1. MgZnSi2N4 (space group P21), neutral Mg-on-Zn antisite, 32-atom cell, from the pure elements: revPBE (remark: doubtful: it includes the strain energy of another functional's geometry) energy of formation -1.51 eV
2. SnSi4C3Ge2 (space group Cm, no. 8), neutral germanium-on-silicon antisite (site 2 of 4), supercell size: 30 atoms, reference: pure elements: GGA-PBEsol (remark: doubtful: it includes the strain energy of another functional's geometry) energy of formation 0.29 eV
3. Cr2Se3 (space group R-3, no. 148), neutral chromium vacancy defect (site 3 of 3), 30-site supercell, μ_Se at the Se-rich limit: PET-OMat-S (machine-learned potential) energy of formation 0.70 eV
4. 6H-ZnS, neutral sulfur vacancy defect (site 1 of 3), 36-site supercell, μ_Zn at the Zn-rich limit: SevenNet-l3i5 (machine-learned potential) energy of formation 2.29 eV
5. L12 InAg3 (space group Pm-3m, no. 221), neutral hydrogen in an interstitial position, 32-site supercell, μ_In at the In-rich limit: PBEsol+D3(BJ) (remark: doubtful: it includes the strain energy of another functional's geometry) energy of formation 0.61 eV
6. PbGe (space group F-43m, no. 216), neutral lead-on-germanium antisite, 32-site supercell, μ_Pb at the Pb-rich limit: GGA-PBE energy of formation 0.63 eV
7. Pb2SSe (space group P4/mmm), neutral Se-on-Pb antisite (next to 4 S and 2 Se), 32-atom cell, from the pure elements: GGA-PBEsol energy of formation 2.71 eV
8. BiSb3Te6, neutral Te vacancy (site 6 of 6) in a sheet, 20-atom cell, from the pure elements: PET-OMat-S (machine-learned potential) energy of formation 1.34 eV
9. CuAu-ordered Ga2AsSb, neutral lithium in an interstitial position, +2.4% biaxial (001) strain, 32-atom supercell, elemental reference states: LDA (remark: doubtful: it includes the strain energy of another functional's geometry) energy of formation -0.54 eV
10. Si5Ge4Sn (space group Imm2, no. 44), neutral silicon-on-tin antisite, supercell size: 50 atoms, reference: pure elements: r2SCAN+rVV10 (remark: doubtful: it includes the strain energy of another functional's geometry) energy of formation -0.33 eV
11. In6SbAs4P (space group Cm, no. 8), neutral antimony-on-indium antisite (site 4 of 4), supercell size: 36 atoms, reference: pure elements: GGA-PBEsol (remark: doubtful) energy of formation 1.46 eV
12. Ga3AlAs4 (space group P1), neutral As vacancy (site 4 of 4), under +1% of biaxial strain in the (001) plane ({311} on the underlying cubic axes), 32-atom cell, from the pure elements: PW91 (remark: doubtful: it includes the strain energy of another functional's geometry) energy of formation 3.07 eV
13. TaNb2CN2 (space group P3m1), neutral Ta vacancy, 24-atom cell, from the pure elements: GGA-PBEsol energy of formation 4.47 eV
14. rhombohedral Al4C3 (space group R-3m), neutral Al-on-C antisite (6-fold site), under -1.5% of biaxial strain in the (0001) plane, 28-atom cell, C-rich: GGA-PBEsol energy of formation 5.51 eV
15. alpha-NaH2N (space group Fddd), neutral N interstitial, 32-atom cell, from the pure elements: r²SCAN energy of formation 1.56 eV
16. Zn4Cd2S3Te3 (space group Cm, no. 8), neutral tellurium vacancy defect (site 1 of 3), supercell size: 36 atoms, reference: pure elements: GGA-PBEsol (remark: doubtful: it includes the strain energy of another functional's geometry) energy of formation 2.72 eV